Computed values

Compound	Case	Method	Remark	Result
adsorbed SiN(CH₃)₂ on Co/Si-terminated CoSi₂(110)	-	rev-vdW-DF2	-	net atoms-in-molecules (AIM) charge of the adsorbate 0.25 e; Δφ on adsorption at 1.21 nm² per adsorbate -0.68 eV; maximum harmonic vibrational wavenumber of the adsorbate 2979 cm-1
MoF₆ on the (321) surface of molybdenum precovered with 10.8 oxygen atoms per nm²	1.11 nm² cell	rev-vdW-DF2	the layer rearranges into a higher form than its reference, and a lower one may exist; it may split as it lands	net atoms-in-molecules (AIM) charge of the adsorbate -1.37 e; work function shift upon adsorption 0.97 eV; maximum harmonic vibrational wavenumber of the adsorbate 681 cm-1
H₂O₂ on the unhydroxylated, clean rutile SnO₂(110) slab	coverage 0.78 per nm², intact	r2SCAN+rVV10	at best metastable, as a reacted form is lower in r2SCAN+rVV10	net QTAIM charge of the adsorbate 0.04 e; vacuum level shift upon adsorption -0.20 eV
SiMe2Cl2 adsorbed on bare monoclinic HfO2(-111)	coverage 0.76 per nm², intact	r2SCAN+rVV10	at best metastable, as a reacted form is lower in r2SCAN+rVV10	net QTAIM charge of the adsorbate 0.04 e; vacuum level shift upon adsorption -0.92 eV
Ru(acac)3 adsorbed on Ru(10-15) precovered with 4.1 CH3 per nm²	1.69 nm² cell, acac: acetylacetonate	rev-vdW-DF2	-	net atoms-in-molecules (AIM) charge of the adsorbate -1.26 e; work function shift upon adsorption -0.74 eV; maximum harmonic vibrational wavenumber of the adsorbate 3142 cm-1
O₂ on the Rh(111) surface at a hexafluoroacetylacetonate precoverage of 1.3 nm⁻²	1.57 nm² cell, hfac: hexafluoroacetylacetonate	rev-vdW-DF2	-	net atoms-in-molecules (AIM) charge of the adsorbate -0.70 e; work function shift upon adsorption 0.10 eV; maximum harmonic vibrational wavenumber of the adsorbate 702 cm-1
HBr adsorbed on Si(100)-(2×1), with one Br on each dimer atom	coverage 0.85 per nm², intact	r2SCAN+rVV10	-	net QTAIM charge of the adsorbate 0.00 e; vacuum level shift upon adsorption 0.21 eV
AlI3 adsorbed on Al-terminated γ-TiAl(110) precovered with 6.6 I per nm²	1.37 nm² cell	rev-vdW-DF2	the surface itself rearranges; the layer rearranges into a higher form than its reference, and a lower one may exist; an adsorbed state may be short-lived; may include a further rebuilding of the surface	net atoms-in-molecules (AIM) charge of the adsorbate -1.02 e; work function shift upon adsorption 0.08 eV; maximum harmonic vibrational wavenumber of the adsorbate 305 cm-1
CH₃-precovered (8.6 nm⁻²), Al-terminated Al₃Ti(110) with adsorbed H₂	1.4 nm² cell	rev-vdW-DF2	the layer has a lower arrangement that the search missed; the layer is metastable	net atoms-in-molecules (AIM) charge of the adsorbate 0.00 e; work function shift upon adsorption -0.01 eV; maximum harmonic vibrational wavenumber of the adsorbate 4281 cm-1
CH₃C(CH₂)NC(CH₂)NCH(CH₂)CH₂ adsorbed on the (010) surface of NiSi with mixed Ni/Si termination (lattice parameters b < a < c)	-	rev-vdW-DF2	-	net atoms-in-molecules (AIM) charge of the adsorbate -2.37 e; Δφ on adsorption at 1.73 nm² per adsorbate -0.92 eV; maximum harmonic vibrational wavenumber of the adsorbate 3161 cm-1
pyridine adsorbed on AlN(10-10), with one NH2 on each top Al and one H on each top N	coverage 1.08 per nm², intact	r2SCAN+rVV10	-	net QTAIM charge of the adsorbate 0.00 e; vacuum level shift upon adsorption -0.15 eV
H2O2 adsorbed on fluorinated anatase TiO2(101), with 5.2 terminal F and 5.2 bridging F per nm²	coverage 0.86 per nm², intact	r2SCAN+rVV10	-	net QTAIM charge of the adsorbate 0.09 e; vacuum level shift upon adsorption -0.37 eV
SiH[N(CH3)2]3 adsorbed on clean Ta(110)	coverage 0.81 per nm², intact	r2SCAN+rVV10	partly dissociated, with a bond stretched by over 18%; at best metastable, as a reacted form is lower in r2SCAN+rVV10	net QTAIM charge of the adsorbate -1.09 e; Δφ upon adsorption -1.27 eV
H₂O adsorbed on the Ir(211) surface with 1.6 preadsorbed acetylacetonate ligands per nm²	1.82 nm² cell, acac: acetylacetonate	rev-vdW-DF2	the layer rearranges into a lower form than its reference; the search may have missed a lower arrangement of the layer	net atoms-in-molecules (AIM) charge of the adsorbate 0.10 e; work function shift upon adsorption -0.12 eV; maximum harmonic vibrational wavenumber of the adsorbate 3466 cm-1
MeOH adsorbed on graphite(0001)	coverage 0.77 per nm², intact	r2SCAN+rVV10	-	net QTAIM charge of the adsorbate -0.01 e; Δφ upon adsorption 0.36 eV
SiHCl₃* on Mo₃Si(110) (Si-terminated) with 8.9 C per nm² pre-adsorbed	1.35 nm² cell	rev-vdW-DF2	the surface itself rearranges; may include a further rebuilding of the surface	net atoms-in-molecules (AIM) charge of the adsorbate -0.04 e; work function shift upon adsorption 0.04 eV; maximum harmonic vibrational wavenumber of the adsorbate 2125 cm-1
GaMe3 adsorbed on hydroxylated monoclinic ZrO2(-111), with 2.3 terminal OH, 2.3 bridging OH and 2.3 H2O per nm²	coverage 0.75 per nm², intact	r2SCAN+rVV10	a bond of the surface opens	net QTAIM charge of the adsorbate -0.05 e; vacuum level shift upon adsorption 0.21 eV
C2H4 adsorbed on Si-terminated PtSi(011) (axes b < a < c) precovered with 15.8 Si per nm²	1.58 nm² cell	rev-vdW-DF2	the surface itself rearranges; the layer rearranges into a higher form than its reference, and a lower one may exist; the search may have missed a lower arrangement of the layer	net atoms-in-molecules (AIM) charge of the adsorbate -1.23 e; work function shift upon adsorption -0.25 eV; maximum harmonic vibrational wavenumber of the adsorbate 2978 cm-1
atomic Cu adsorbed on Al-terminated θ-CuAl₂(001) precovered with 6.8 I per nm²	1.46 nm² cell	rev-vdW-DF2	the surface itself rearranges; an adsorbed atom has sunk below the surface; an adsorbed state may be short-lived	net atoms-in-molecules (AIM) charge of the adsorbate -1.47 e; work function shift upon adsorption -0.07 eV; maximum harmonic vibrational wavenumber of the adsorbate 193 cm-1
CO(ads) on clean Ag(111)	coverage 0.87 per nm², intact	r2SCAN+rVV10	-	net QTAIM charge of the adsorbate -0.08 e; Δφ upon adsorption -0.11 eV
Br_ad on the Al-terminated Al₃Ta(110) slab already carrying 2.9 I adatoms per nm²	1.4 nm² cell	rev-vdW-DF2	-	net atoms-in-molecules (AIM) charge of the adsorbate -0.79 e; work function shift upon adsorption 0.09 eV; maximum harmonic vibrational wavenumber of the adsorbate 145 cm-1
Ru(CO)2 adsorbed on Al-terminated RuAl(100) precovered with 16.7 O per nm²	1.07 nm² cell	rev-vdW-DF2	the surface itself rearranges; the layer rearranges into a lower form than its reference; the layer has a lower arrangement that the search missed	net atoms-in-molecules (AIM) charge of the adsorbate -0.52 e; work function shift upon adsorption -0.52 eV; maximum harmonic vibrational wavenumber of the adsorbate 2038 cm-1
C/CoAl(110) (Al/Co termination, N precoverage 4.4 nm⁻²)	0.91 nm² cell	rev-vdW-DF2	the program warned about an electronic state	net atoms-in-molecules (AIM) charge of the adsorbate -1.07 e; work function shift upon adsorption 0.02 eV; maximum harmonic vibrational wavenumber of the adsorbate 646 cm-1
CH3 adsorbed on Si-terminated tetragonal MoSi2(112) precovered with 16.9 Si per nm²	1.24 nm² cell	rev-vdW-DF2	the surface itself rearranges; the layer rearranges into a lower form than its reference; the layer has a lower arrangement that the search missed	net atoms-in-molecules (AIM) charge of the adsorbate -0.64 e; work function shift upon adsorption -0.43 eV; maximum harmonic vibrational wavenumber of the adsorbate 3021 cm-1